Computed values

Q: What does PBEsol give for Ca4MgTe4S (space group Immm) (remark: doubtful: the cell and its end members may not have kept one structure)?
A: The energy of mixing from Ca4MgS5 and Ca4MgTe5 in the Immm structure is 32.86 meV/atom.

Q: What does LDA give for Ca4MgTe2S3 (space group Imm2) (remark: doubtful: the cell and its end members may not have kept one structure)?
A: The energy of mixing from Ca4MgS5 and Ca4MgTe5 in the Immm structure is 77.04 meV/atom.